Simulation summary

formula & space group & method & result \\
\hline
Ba2CuSi3 & Fddd, orthorhombic & r2SCAN meta-GGA & K0 58 GPa \\
C13H13AgN2O2S & P-1 & r2SCAN+rVV10 & minimum carbon–hydrogen bond distance d_min 1.08 Å; minimum carbon–nitrogen bond distance d_min 1.34 Å; C–C nearest-neighbor distance 1.38 Å; minimum oxygen–sulfur bond distance d_min 1.45 Å; minimum silver–nitrogen bond distance d_min 2.12 Å \\